[r²SCAN] Sn₂Hf₃ScC₂ (P3m1, #156): ΔE_f = -0.8 eV per atom
[r²SCAN] Bi₂PdMg₂ (Ibam, #72): ΔE_f = -0.3 eV per atom
[r²SCAN+rVV10] PaK₂I₂Br₄ (C2/m, #12): ΔE_f = -1.7 eV per atom
[r²SCAN+rVV10] C₈H₁₀O₄ (P1̄, #2): ΔE_f = -0.4 eV per atom
[r²SCAN] CaP₄ (P2₁/c, #14): ΔE_f = -0.6 eV per atom
[r²SCAN] CdSrOS (P6₃mc, #186): ΔE_f = -1.9 eV per atom
[r²SCAN] CuNiBaGe (R3m, #160): ΔE_f = -0.3 eV per atom
[r²SCAN+U] KWO₈P₂ (P2₁/c, #14): ΔE_f = -2.4 eV per atom
[r²SCAN] Sc₂Si (P4/nmm, #129): ΔE_f = -0.7 eV per atom
[r²SCAN] AlZnNi₃Y (P2/m, #10): ΔE_f = -0.5 eV per atom
[r²SCAN] Ni₅Cr (P6̄2m, #189): ΔE_f = 0.1 eV per atom
[r²SCAN+U] V3(PO4)2 (P-1): ΔE_f = -2.4 eV per atom
[r²SCAN+rVV10] C₁₈H₁₃Br (P1̄, #2): ΔE_f = 0.0 eV per atom
[r²SCAN] Al₂Ni₃Sc (P6/mmm, #191): ΔE_f = -0.6 eV per atom
[r²SCAN] RhRu (P6̄m2, #187): ΔE_f = 0.0 eV per atom
[r²SCAN+rVV10] Sr₆Si₂NBr (Fm3̄m, #225): ΔE_f = -0.7 eV per atom